Computed values

With DFT (PBEsol), we obtain for ZnHg3Te4 in Pm a polycrystalline shear modulus in the Voigt-Reuss-Hill approximation of 15.14 GPa, a VRH Young's modulus of 40.66 GPa, a Γ-point frequency of the computational cell's topmost phonon branch of 171.5 1/cm, a Poisson's ratio (Voigt–Reuss–Hill average) of 0.343, a speed of sound (longitudinal, polycrystalline) of 2.911 km/s and a transverse sound velocity vt of the polycrystalline aggregate of 1.425 km/s.
With PET-OMAD-S (machine-learned potential), we obtain for YTaN2 in R-3m a polycrystalline shear modulus in the Voigt-Reuss-Hill approximation of 140.4 GPa, a VRH Young's modulus of 352.5 GPa, a C11 of 415.6 GPa, a C12 of 131.1 GPa, a C13 of 171.0 GPa and a C33 of 380.7 GPa.
Calculations on PdK2F3Br in Amm2 with r2SCAN meta-GGA yield a polycrystalline shear modulus in the Voigt-Reuss-Hill approximation of 11.01 GPa, a VRH Young's modulus of 28.78 GPa, a Poisson's ratio (Voigt–Reuss–Hill average) of 0.307, a speed of sound (longitudinal, polycrystalline) of 3.231 km/s and a transverse sound velocity vt of the polycrystalline aggregate of 1.705 km/s.
With PET-OMat-S (machine-learned potential), we obtain for AgLi3Cl4 in R3m a polycrystalline shear modulus in the Voigt-Reuss-Hill approximation of 7.52 GPa, a VRH Young's modulus of 20.47 GPa, a C11 of 33.72 GPa, a C12 of 18.44 GPa, a C13 of 18.25 GPa and a C33 of 44.92 GPa.
With MACE-MPA-0 (machine-learned potential), we obtain for InCuMgTeS2 in Cm a polycrystalline shear modulus in the Voigt-Reuss-Hill approximation of 17.92 GPa, a VRH Young's modulus of 48.28 GPa, a Γ-point frequency of the computational cell's topmost phonon branch of 295.8 1/cm, an energy relative to the composition-weighted average of MgCuInTe3 and MgCuInS3 in their Cm forms of 14.86 meV/atom, a Poisson's ratio (Voigt–Reuss–Hill average) of 0.347 and a speed of sound (longitudinal, polycrystalline) of 4.221 km/s.
Calculations on AuRhLa2C in P4/mmm with PET-MAD-S 1.6 (machine-learned potential) yield a polycrystalline shear modulus in the Voigt-Reuss-Hill approximation of 35.31 GPa, a VRH Young's modulus of 94.89 GPa, a C11 of 165.1 GPa, a C12 of 53.40 GPa, a C13 of 51.01 GPa and a C33 of 299.1 GPa.
Calculations on Ga2SiTe in I-42d with PET-OMAD-S+D3(BJ) (machine-learned potential) yield a polycrystalline shear modulus in the Voigt-Reuss-Hill approximation of 28.21 GPa, a VRH Young's modulus of 73.34 GPa, a C11 of 86.03 GPa, a C12 of 48.84 GPa, a C13 of 48.37 GPa and a C33 of 86.51 GPa.
With PET-OMAD-S (machine-learned potential), we obtain for SnGe2STe2 in P3m1 a polycrystalline shear modulus in the Voigt-Reuss-Hill approximation of 22.73 GPa, a VRH Young's modulus of 57.36 GPa, a C11 of 80.10 GPa, a C12 of 22.19 GPa, a C13 of 30.24 GPa and a C33 of 45.25 GPa.